Si2CGe (space group #31), aluminum-for-silicon substitution (Al_{Si}) (3-fold site), dopant: Al, 12.5% | LDA | DOS within ~0.4 eV of EF 0.108 states/eV per atom
ZrTiSi2O8 (space group #143) | PBE | mean clamped-ion dielectric constant 2.606 | orientationally averaged refractive index in the long-wavelength limit 1.614 | ne − no 0.008
ordered In0.5Ga0.5Te (space group #166), neutral indium vacancy (V_{In}), vs. pure elements, 28 atoms/cell | r2SCAN (remark: doubtful: it includes the strain energy of another functional's geometry) | formation energy -0.11 eV
ordered Sn0.25Si0.75O2 (space group #47), aluminum-for-silicon substitution (Al_{Si}) (site 1 of 3), substitution level 1/9 | PBEsol | lattice parameter a 2.829 Å | lattice constant b 6.184 Å | lattice constant c 6.210 Å | mean dopant-site bond length (CN = 6) 1.890 Å | relative change in volume per atom 1.154 %
Sn5PbCd2Se2Te6 (space group #69) | optB88-vdW | DOS within ~0.4 eV of EF 0.156 states/eV per atom
Sc2AlIn3N6 (space group Cm) | r2SCAN | bulk modulus B0 152 GPa
InGaAlAs3 (space group #44), (100) surface plane, 6.2 Å thick film | PBEsol | mean nearest-neighbour distance 2.494 Å | distance between the top and bottom atomic planes of the slab 4.729 Å | shortest nearest-neighbor distance 2.455 Å
ZrSSe (space group P-6m2), neutral Se vacancy, 24-atom cell, from the pure elements | optB88-vdW (remark: doubtful: it includes the strain energy of another functional's geometry) | formation energy 2.15 eV